Computed values

[r²SCAN+rVV10] Si(110), with one H on each top Si atom, band of the Si-H stretch of SiH bonded to three Si (5 modes per cell) at the reacting site before the step Si-H* + MoO2Cl2 → Si-MoO2Cl* + HCl, 1.3 nm² cell (remark: not checked against measurements; this method's intensities are noisy on Si and Ge, and weak ones by twofold or more): infrared intensity (per cell, field normal to the surface) = 50 km/mol
[r²SCAN+rVV10] Q³ α-cristobalite SiO₂(101) surface (4.9 SiOH nm⁻²), band of the Si-O stretch of OH bonded to Hf and Si (mixed with the motion of the slab's own bonds; one mode per cell) at the reacting site after the step Hf-O-H* + HfCl4 → Hf-O-HfCl3* + HCl (earlier: HfCl4 binds at O-H and loses Cl as HCl, then H2O replaces the grafted group's Cl with OH, releasing HCl (three times)), lateral cell size 1.6 nm² (remark: not checked against measurements; the product may have lower forms; less sure, as it couples to atoms that were held): infrared intensity (per cell, field normal to the surface) = 8.2 km/mol